Crystal; Space group; System; Method; Remark; Result
RaThN2; P63/mmc; neutral Ra vacancy, 32-atom cell, from the pure elements; r2SCAN+D3(BJ)-ATM; doubtful: it includes the strain energy of another functional's geometry; formation enthalpy 3.5 eV
(001) IrSb2 surface; No. 14; 12.2 Å thick film; rMS-RPBEl; doubtful: it includes the strain energy of another functional's geometry; surface energy γ 1.0 J/m^2
PdCu4Sb; No. 216; neutral Sb vacancy (V_Sb), supercell of 24 atoms; r2SCAN+SOC; -; electronic DOS in a window of about ±0.4 eV centered on the Fermi energy 0.389 states/eV per atom
Po3Bi2; No. 166; -; TASK; -; electron effective mass 0.06 m_e